First-principles data

r²SCAN run on tetragonal CoRu5Ta2 (P4/mmm) finished: E_form = -0.17 eV per atom
optPBE-vdW run on monoclinic O7V2Y2(110) (C2/m), 16.0 Å slab finished: highest spin magnetic moment among all atomic sites = 1.410 Bohr magnetons
WC run on trigonal AuBiIn(11-20) (P3m1), 9.4 Å slab finished: work function Φ = 4.16 eV
GGA-PBEsol run on tetragonal AlCa2O4 (I4/mmm), silicon-on-aluminum substitution, on 1 of 5 sublattice sites finished: energy of substitution = -2.06 eV
HSE run on orthorhombic Cl2H2MgO(100) (Pnma), 8.8 Å slab finished: theoretical lowest direct band-gap energy E_dir = 6.313 eV
PET-OMat-S (machine-learned potential) run on monoclinic In3Mg2Y (C2/m), tin-on-indium substitution (next to 4 In, 4 Mg and 4 Y), on 1 of 18 sublattice sites finished: energy of substitution = -0.30 eV
MACE-MPA-0 (machine-learned potential) run on monoclinic Al2Co2Ni2TaTi (Cm) finished: elastic-constant Debye temperature TD = 360.2 K
HSE run on WC-type NNb (P-6m2), cadmium-on-niobium substitution, on 1 of 18 sublattice sites finished: density of states N(E) averaged over approximately EF ± 0.4 eV = 0.138 states/eV per atom